Computed values

CH₃CH₂I(a) → CH₃CHI(a) + H(a) on the Mo(110) surface with a preadsorbed iodine density of 5.3 atoms/nm², in-plane cell area 1.12 nm²
functional: harmonic transition-state theory on rev-vdW-DF2
remark: this method missed its lab check on clean surfaces' barriers; the barrier may be too high, as the path starts above the reactants' lowest state; the layer rearranges into a higher form than its reference, and a lower one may exist
log10 of the forward rate constant in s⁻¹ (200 °C): 1.3
log10 of the forward rate constant in s⁻¹ (300 °C): 3.2
log10 of the forward rate constant in s⁻¹ (400 °C): 4.6
log10 of the reaction probability per collision from the gas (300 °C, if the layer doesn't block it): -6.8

the reaction (MeCp)* + O* → cyclo[C(CH2)CHCHCHCH]* + OH* on Rh(100)
functional: harmonic transition-state theory on optB88-vdW//rev-vdW-DF2
remark: the same calculation in rev-vdW-DF2 missed its lab check on barriers
log10 of the forward rate constant in s⁻¹ (200 °C, per site at unit coverages): 4.5
log10 of the forward rate constant in s⁻¹ (300 °C, per site at unit coverages): 5.8
log10 of the forward rate constant in s⁻¹ (400 °C, per site at unit coverages): 6.7
log10 of the backward rate constant in s⁻¹ (300 °C, per site at unit coverages): 3.6